DFT-r2SCAN run on Al2Au (Fm-3m), Pt dopant on an Al site (PtAl), chemical potentials bounded by the elemental phases or spontaneous vacancy formation, competing compounds not considered (remark: not checked against measurements) finished: solution energy (Au-rich, Pt from bulk Pt) = -0.08 eV, solution energy (Al-rich, Pt from bulk Pt) = 0.65 eV
PBEsol on r²SCAN geometries run on TaC (Fm-3m), Cd at an interstitial site (Cd(i)) (remark: not checked against measurements; it pushes an atom of C off its site) finished: solution energy (against bulk Cd) = 11.80 eV
DD-PBE0 on r²SCAN geometries run on an extra Co atom in organosilicate glass (SiCOH) with one methyl group to three Si, charge -1, Fermi level at mid-gap, mean over cells' lowest sites (remark: not checked against measurements; the glass is a bond-switching model) finished: solution energy (against a free Co atom) = 2.82 eV
RPBE on r²SCAN geometries run on MoSi2 (I4/mmm), Rh dopant on a Si site (RhSi) (remark: not checked against measurements; may not be converged with the cell's size) finished: solution energy (against bulk Rh and bulk Si) = 2.39 eV
r²SCAN+rVV10 on r²SCAN geometries run on interstitial Mo in amorphous Y2O3, +1 charge state, Fermi level at the middle of the gap, averaged over supercells using the most stable site in each (remark: not checked against measurements; a learned potential made the glass; the glass settled further in some cells) finished: solution energy (against bulk Mo) = 1.99 eV, solution energy (against a free Mo atom) = -4.00 eV
DFT-r2SCAN run on NbN (P-6m2), Ni dopant on a N site (NiN) (remark: not checked against measurements) finished: solution energy (against bulk Ni and N2) = 7.53 eV
DFT-r2SCAN run on ZrSi2 (Cmcm), Au dopant on a Zr site (AuZr) (remark: not checked against measurements) finished: solution energy (against bulk Au and bulk Zr) = 4.07 eV
HSE06 on r²SCAN geometries run on interstitial Co in amorphous HfAl2O5, -1 charge state, Fermi level at the middle of the gap, averaged over supercells using the most stable site in each (remark: not checked against measurements; a learned potential made the glass; the glass settled further in some cells) finished: solution energy (against a free Co atom) = 0.74 eV